First-principles data

α-cristobalite SiO$_{2}$(101) surface with 4.9 single silanol groups per nm², band of the Si-O stretch of OH bonded to Hf and Si (mixed with the motion of the slab's own bonds; one mode per cell) at the reacting site after the step O-H* + HfCl4 → O-HfCl3* + HCl, simulation cell of 1.6 nm² | PBEsol (remark: not checked against measurements; the product may have lower forms; less sure, as it couples to atoms that were held) | per-cell infrared absorption intensity for light polarized normal to the surface: 30 km/mol
amorphous InGaZnO4 of low density (5.53 g/cm³), O atom (bonded to 2 In and 2 Ga; 3.76 Å from the defect) at an O vacancy (charge +2; the missing O was bonded to 2 In, 1 Ga and 1 Zn; nearest metals Zn at 2.2 Å, In at 2.5 Å, In at 2.6 Å, Ga at 3.0 Å and Ga at 3.3 Å) | r2SCAN (remark: such values missed their lab check; a learned potential made the glass; includes a lasting rearrangement of the glass) | electric quadrupole coupling constant C_Q of the O-17 nucleus: -2.53 MHz | asymmetry parameter η of the electric field gradient tensor: 0.67